Simulation summary

When the protolytic elimination of HCl from WH(O)Cl3 + H2 to form WH2(O)Cl2 in the gas phase is calculated with ωB97X-D3(BJ), the r_W–H (new bond in product 1) is 1.68 Å, the Mayer bond order of the new W-H bond in the first product is 0.92, the q_W (Hirshfeld, product 1) is 0.60 e, the H–Cl internuclear separation for the new bond in the second-listed product is 1.28 Å and the Mayer bond index for the H-Cl bond formed in the second product is 0.99.
We ran ωB97X-D3(BJ) on the gas-phase ligand exchange WH2Cl4 + SiH4 → WH3Cl3 + SiH3Cl and found that its r_W–H (new bond in product 1) is 1.66 Å, its Mayer bond order of the new W-H bond in the first product is 0.89, its q_W (Hirshfeld, product 1) is 0.44 e, its Si–Cl internuclear separation for the new bond in the second-listed product is 2.05 Å, its Mayer bond index for the Si-Cl bond formed in the second product is 1.13 and its q(Si) (Hirshfeld, second product) is 0.34 e.